First-principles data

According to DD-r2SCAN, Ag_Zn-N_O in wurtzite ZnO (P6₃mc) (in its lowest form at each charge) (remark: not checked against measurements) has a minimum eigenvalue of the elastic dipole tensor P(q = -1), electron chemical potential at the VBM (positive for a defect that expands the host) of 6.1 eV, a middle eigenvalue of the elastic dipole tensor, charge state -1, EF at the valence band maximum (positive for lattice expansion) of 8.5 eV and a highest principal component of the elastic dipole tensor, P_max (charge state -1, Fermi level at the valence band maximum, positive for expansion of the host) of 8.5 eV.

According to r²SCAN, La_Zr-W_Hf in ordered Hf₀.₅Zr₀.₅O₂ (Pc) (an ordered alloy, in its lowest form at each charge) (remark: not checked against measurements) has a minimum eigenvalue of the elastic dipole tensor P(q = +1), electron chemical potential at the VBM (positive for a defect that expands the host) of 8.7 eV, a middle eigenvalue of the elastic dipole tensor, charge state +1, EF at the valence band maximum (positive for lattice expansion) of 12.0 eV and a highest principal component of the elastic dipole tensor, P_max (charge state +1, Fermi level at the valence band maximum, positive for expansion of the host) of 18.9 eV.

At the DD-r2SCAN level, S_N-Sc_Al in wurtzite AlN (in its lowest form at each charge) (remark: not checked against measurements) shows a minimum eigenvalue of the elastic dipole tensor P(q = +1), electron chemical potential at the VBM (positive for a defect that expands the host) of 24.7 eV, a middle eigenvalue of the elastic dipole tensor, charge state +1, EF at the valence band maximum (positive for lattice expansion) of 26.4 eV and a highest principal component of the elastic dipole tensor, P_max (charge state +1, Fermi level at the valence band maximum, positive for expansion of the host) of 26.4 eV.

According to r²SCAN, Zr_In-Oᵢ in c-In₂O₃ (in its lowest form at each charge) (remark: the pair may not be bound; the supercell may bias an open shell's anisotropy; not checked against measurements) has a minimum eigenvalue of the elastic dipole tensor P(q = +2), electron chemical potential at the VBM (positive for a defect that expands the host) of 7.8 eV, a middle eigenvalue of the elastic dipole tensor, charge state +2, EF at the valence band maximum (positive for lattice expansion) of 9.3 eV and a highest principal component of the elastic dipole tensor, P_max (charge state +2, Fermi level at the valence band maximum, positive for expansion of the host) of 13.7 eV.

According to GGA-PBEsol, Co_Ta-V_Ta in bcc Ta (in the lowest form on its migration path) (remark: this method missed its lab check) has a minimum principal component of the elastic dipole tensor (positive = expansive) of -20.9 eV, a median of the three elastic dipole tensor eigenvalues (positive when the crystal tends to expand) of -20.9 eV and a largest principal value of the elastic dipole tensor (positive for lattice expansion) of -20.3 eV.

According to HSE, Be_Ga-Ca_Ga in wurtzite GaN (P6₃mc) (in its lowest form at each charge) (remark: not checked against measurements) has a P_min (q = 0), lowest principal value of the elastic dipole tensor Pij (P > 0 for expansion) of -0.3 eV, a median of the three elastic dipole tensor eigenvalues for the defect with charge 0 (positive when the crystal tends to expand) of 3.9 eV and a highest principal component of the elastic dipole tensor, P_max (charge state 0, positive for expansion of the host) of 11.9 eV.

At the r²SCAN level, Bi_Si-V_Si in diamond cubic Si (in its lowest form at each charge) (remark: the spin is unsure) shows a minimum eigenvalue of the elastic dipole tensor P(q = -1), electron chemical potential at the VBM (positive for a defect that expands the host) of -0.9 eV, a middle eigenvalue of the elastic dipole tensor, charge state -1, EF at the valence band maximum (positive for lattice expansion) of -0.6 eV and a highest principal component of the elastic dipole tensor, P_max (charge state -1, Fermi level at the valence band maximum, positive for expansion of the host) of -0.6 eV.

At the DD-r2SCAN level, Zrᵢ in c-BAs (in the lowest form on its migration path) (remark: not checked against measurements) shows a P_min (q = 0), lowest principal value of the elastic dipole tensor Pij (P > 0 for expansion) of 13.1 eV, a median of the three elastic dipole tensor eigenvalues for the defect with charge 0 (positive when the crystal tends to expand) of 13.1 eV and a highest principal component of the elastic dipole tensor, P_max (charge state 0, positive for expansion of the host) of 53.9 eV.

According to HSE, As on Se's site in zinc-blende ZnSe (F-43m) (in its lowest form at each charge) (remark: not checked against measurements) has a P_min (q = 0), lowest principal value of the elastic dipole tensor Pij (P > 0 for expansion) of -1.7 eV, a median of the three elastic dipole tensor eigenvalues for the defect with charge 0 (positive when the crystal tends to expand) of 2.2 eV and a highest principal component of the elastic dipole tensor, P_max (charge state 0, positive for expansion of the host) of 2.2 eV.

According to HSE, Ni_Ge in Ge-I (in its lowest form at each charge) (remark: the spin is unsure) has a P_min (q = 0), lowest principal value of the elastic dipole tensor Pij (P > 0 for expansion) of -8.1 eV, a median of the three elastic dipole tensor eigenvalues for the defect with charge 0 (positive when the crystal tends to expand) of -0.9 eV and a highest principal component of the elastic dipole tensor, P_max (charge state 0, positive for expansion of the host) of -0.1 eV.

According to r²SCAN, N_O-Zn_Sn in rutile SnO₂ (P4₂/mnm) (in its lowest form at each charge) (remark: the supercell may bias an open shell's anisotropy; not checked against measurements) has a minimum eigenvalue of the elastic dipole tensor P(q = +2), electron chemical potential at the VBM (positive for a defect that expands the host) of -1.1 eV, a middle eigenvalue of the elastic dipole tensor, charge state +2, EF at the valence band maximum (positive for lattice expansion) of 8.4 eV and a highest principal component of the elastic dipole tensor, P_max (charge state +2, Fermi level at the valence band maximum, positive for expansion of the host) of 14.1 eV.

At the HSE level, Se_P-V_P in 3C-GaP (in the lowest form on its migration path) (remark: a rival form or path lies close; not checked against measurements) shows a minimum eigenvalue of the elastic dipole tensor P(q = -2), electron chemical potential at the VBM (positive for a defect that expands the host) of -10.4 eV, a middle eigenvalue of the elastic dipole tensor, charge state -2, EF at the valence band maximum (positive for lattice expansion) of 4.5 eV and a highest principal component of the elastic dipole tensor, P_max (charge state -2, Fermi level at the valence band maximum, positive for expansion of the host) of 4.6 eV.

According to HSE, N_O-V_O in wurtzite BeO (in the lowest form on its migration path) (remark: a rival form or path lies close; not checked against measurements) has a minimum eigenvalue of the elastic dipole tensor P(q = -1), electron chemical potential at the VBM (positive for a defect that expands the host) of -3.1 eV, a middle eigenvalue of the elastic dipole tensor, charge state -1, EF at the valence band maximum (positive for lattice expansion) of 3.5 eV and a highest principal component of the elastic dipole tensor, P_max (charge state -1, Fermi level at the valence band maximum, positive for expansion of the host) of 4.2 eV.

At the r²SCAN level, Be_Ga-F_O in monoclinic Ga₂O₃ (in its lowest form at each charge) (remark: not checked against measurements) shows a P_min (q = 0), lowest principal value of the elastic dipole tensor Pij (P > 0 for expansion) of -10.1 eV, a median of the three elastic dipole tensor eigenvalues for the defect with charge 0 (positive when the crystal tends to expand) of -7.9 eV and a highest principal component of the elastic dipole tensor, P_max (charge state 0, positive for expansion of the host) of -1.7 eV.

According to HSE, As_C-Be_C in cubic diamond (C) (in its lowest form at each charge) has a minimum eigenvalue of the elastic dipole tensor P(q = -1), electron chemical potential at the VBM (positive for a defect that expands the host) of 36.4 eV, a middle eigenvalue of the elastic dipole tensor, charge state -1, EF at the valence band maximum (positive for lattice expansion) of 42.4 eV and a highest principal component of the elastic dipole tensor, P_max (charge state -1, Fermi level at the valence band maximum, positive for expansion of the host) of 42.4 eV.

According to r²SCAN, Al_La-N_O in A-La₂O₃ (in its lowest form at each charge) (remark: not checked against measurements) has a minimum eigenvalue of the elastic dipole tensor P(q = -1), electron chemical potential at the VBM (positive for a defect that expands the host) of -6.5 eV, a middle eigenvalue of the elastic dipole tensor, charge state -1, EF at the valence band maximum (positive for lattice expansion) of -6.3 eV and a highest principal component of the elastic dipole tensor, P_max (charge state -1, Fermi level at the valence band maximum, positive for expansion of the host) of 0.8 eV.

According to DD-r2SCAN, Y_Hf-Y_Hf in zircon-type HfSiO₄ (in its lowest form at each charge) (remark: the supercell may bias an open shell's anisotropy; not checked against measurements) has a P_min (q = 0), lowest principal value of the elastic dipole tensor Pij (P > 0 for expansion) of 23.8 eV, a median of the three elastic dipole tensor eigenvalues for the defect with charge 0 (positive when the crystal tends to expand) of 28.1 eV and a highest principal component of the elastic dipole tensor, P_max (charge state 0, positive for expansion of the host) of 35.6 eV.

At the DD-r2SCAN level, interstitial Ta in alpha-Al2O3 (R-3c) (in its lowest form at each charge) (remark: not checked against measurements) shows a minimum eigenvalue of the elastic dipole tensor P(q = +3), electron chemical potential at the VBM (positive for a defect that expands the host) of 31.8 eV, a middle eigenvalue of the elastic dipole tensor, charge state +3, EF at the valence band maximum (positive for lattice expansion) of 31.8 eV and a highest principal component of the elastic dipole tensor, P_max (charge state +3, Fermi level at the valence band maximum, positive for expansion of the host) of 64.6 eV.

At the HSE level, Cr_Ga in zinc blende GaAs (F4̄3m) (in its lowest form at each charge) shows a P_min (q = 0), lowest principal value of the elastic dipole tensor Pij (P > 0 for expansion) of -1.9 eV, a median of the three elastic dipole tensor eigenvalues for the defect with charge 0 (positive when the crystal tends to expand) of -1.4 eV and a highest principal component of the elastic dipole tensor, P_max (charge state 0, positive for expansion of the host) of 4.9 eV.

At the r²SCAN level, C_O-N_O in low quartz (SiO₂) (in its lowest form at each charge) (remark: depends on the cell's size; not checked against measurements) shows a minimum eigenvalue of the elastic dipole tensor P(q = +1), electron chemical potential at the VBM (positive for a defect that expands the host) of -12.9 eV, a middle eigenvalue of the elastic dipole tensor, charge state +1, EF at the valence band maximum (positive for lattice expansion) of -3.2 eV and a highest principal component of the elastic dipole tensor, P_max (charge state +1, Fermi level at the valence band maximum, positive for expansion of the host) of 1.8 eV.

According to DD-r2SCAN, Al_Si-O_C in 4H-SiC (in its lowest form at each charge) (remark: not checked against measurements) has a minimum eigenvalue of the elastic dipole tensor P(q = +1), electron chemical potential at the VBM (positive for a defect that expands the host) of -2.3 eV, a middle eigenvalue of the elastic dipole tensor, charge state +1, EF at the valence band maximum (positive for lattice expansion) of 3.2 eV and a highest principal component of the elastic dipole tensor, P_max (charge state +1, Fermi level at the valence band maximum, positive for expansion of the host) of 3.3 eV.

According to DD-r2SCAN, S_Zn in zinc blende ZnS (F4̄3m) (in its lowest form at each charge) (remark: not checked against measurements) has a minimum eigenvalue of the elastic dipole tensor P(q = +1), electron chemical potential at the VBM (positive for a defect that expands the host) of 2.2 eV, a middle eigenvalue of the elastic dipole tensor, charge state +1, EF at the valence band maximum (positive for lattice expansion) of 10.1 eV and a highest principal component of the elastic dipole tensor, P_max (charge state +1, Fermi level at the valence band maximum, positive for expansion of the host) of 11.0 eV.

At the HSE level, Ga_Sb-V_Sb in cubic GaSb (in its lowest form at each charge) (remark: not checked against measurements) shows a P_min (q = 0), lowest principal value of the elastic dipole tensor Pij (P > 0 for expansion) of -16.2 eV, a median of the three elastic dipole tensor eigenvalues for the defect with charge 0 (positive when the crystal tends to expand) of -4.3 eV and a highest principal component of the elastic dipole tensor, P_max (charge state 0, positive for expansion of the host) of -0.9 eV.

According to HSE, interstitial Mo in Si2N2O (Cmc21) (in the lowest form on its migration path) (remark: a rival form or path lies close; the supercell may bias an open shell's anisotropy; not checked against measurements) has a minimum eigenvalue of the elastic dipole tensor P(q = +2), electron chemical potential at the VBM (positive for a defect that expands the host) of -8.0 eV, a middle eigenvalue of the elastic dipole tensor, charge state +2, EF at the valence band maximum (positive for lattice expansion) of -2.3 eV and a highest principal component of the elastic dipole tensor, P_max (charge state +2, Fermi level at the valence band maximum, positive for expansion of the host) of 3.5 eV.

At the GGA-PBEsol level, Ga_Al-V_Al in cubic AlAs (in the lowest form on its migration path) (remark: a rival form or path lies close; not checked against measurements) shows a minimum eigenvalue of the elastic dipole tensor P(q = -3), electron chemical potential at the VBM (positive for a defect that expands the host) of -6.9 eV, a middle eigenvalue of the elastic dipole tensor, charge state -3, EF at the valence band maximum (positive for lattice expansion) of -6.6 eV and a highest principal component of the elastic dipole tensor, P_max (charge state -3, Fermi level at the valence band maximum, positive for expansion of the host) of -6.5 eV.

At the r²SCAN level, N_O-V_Al in rhombohedral perovskite LaAlO₃ (in its lowest form at each charge) (remark: rough, as the host's stress is far from linear; not checked against measurements) shows a minimum eigenvalue of the elastic dipole tensor P(q = +2), electron chemical potential at the VBM (positive for a defect that expands the host) of 4.3 eV, a middle eigenvalue of the elastic dipole tensor, charge state +2, EF at the valence band maximum (positive for lattice expansion) of 8.3 eV and a highest principal component of the elastic dipole tensor, P_max (charge state +2, Fermi level at the valence band maximum, positive for expansion of the host) of 13.6 eV.

At the DD-r2SCAN level, C_O-Ta_Hf in o-HfO₂ (Pca2₁) (in its lowest form at each charge) (remark: not checked against measurements) shows a minimum eigenvalue of the elastic dipole tensor P(q = -1), electron chemical potential at the VBM (positive for a defect that expands the host) of 1.4 eV, a middle eigenvalue of the elastic dipole tensor, charge state -1, EF at the valence band maximum (positive for lattice expansion) of 5.4 eV and a highest principal component of the elastic dipole tensor, P_max (charge state -1, Fermi level at the valence band maximum, positive for expansion of the host) of 7.6 eV.

At the DD-r2SCAN level, Sc_Mg-Sc_Mg in MgO (Fm3̄m) (in its lowest form at each charge) (remark: the pair may not be bound; not checked against measurements) shows a minimum eigenvalue of the elastic dipole tensor P(q = +2), electron chemical potential at the VBM (positive for a defect that expands the host) of 12.0 eV, a middle eigenvalue of the elastic dipole tensor, charge state +2, EF at the valence band maximum (positive for lattice expansion) of 12.1 eV and a highest principal component of the elastic dipole tensor, P_max (charge state +2, Fermi level at the valence band maximum, positive for expansion of the host) of 12.6 eV.

At the r²SCAN level, C on O's site next to Y on Zr's site in monoclinic ZrO2 (P21/c) (in its lowest form at each charge) (remark: the supercell may bias an open shell's anisotropy; not checked against measurements) shows a P_min (q = 0), lowest principal value of the elastic dipole tensor Pij (P > 0 for expansion) of 6.2 eV, a median of the three elastic dipole tensor eigenvalues for the defect with charge 0 (positive when the crystal tends to expand) of 12.1 eV and a highest principal component of the elastic dipole tensor, P_max (charge state 0, positive for expansion of the host) of 19.3 eV.

At the HSE level, Au_Ge in rutile GeO₂ (P4₂/mnm) (in its lowest form at each charge) (remark: the supercell may bias an open shell's anisotropy; not checked against measurements) shows a minimum eigenvalue of the elastic dipole tensor P(q = -1), electron chemical potential at the VBM (positive for a defect that expands the host) of 12.7 eV, a middle eigenvalue of the elastic dipole tensor, charge state -1, EF at the valence band maximum (positive for lattice expansion) of 21.1 eV and a highest principal component of the elastic dipole tensor, P_max (charge state -1, Fermi level at the valence band maximum, positive for expansion of the host) of 25.5 eV.

According to r²SCAN, Agᵢ in anatase TiO₂ (I4₁/amd) (in the lowest form on its migration path) (remark: not checked against measurements) has a minimum eigenvalue of the elastic dipole tensor P(q = +1), electron chemical potential at the VBM (positive for a defect that expands the host) of 10.3 eV, a middle eigenvalue of the elastic dipole tensor, charge state +1, EF at the valence band maximum (positive for lattice expansion) of 13.9 eV and a highest principal component of the elastic dipole tensor, P_max (charge state +1, Fermi level at the valence band maximum, positive for expansion of the host) of 13.9 eV.

At the r²SCAN level, La_Ca-V_F in cubic CaF₂ (in its lowest form at each charge) (remark: the supercell may bias an open shell's anisotropy; not checked against measurements) shows a minimum eigenvalue of the elastic dipole tensor P(q = +1), electron chemical potential at the VBM (positive for a defect that expands the host) of 5.2 eV, a middle eigenvalue of the elastic dipole tensor, charge state +1, EF at the valence band maximum (positive for lattice expansion) of 6.1 eV and a highest principal component of the elastic dipole tensor, P_max (charge state +1, Fermi level at the valence band maximum, positive for expansion of the host) of 6.1 eV.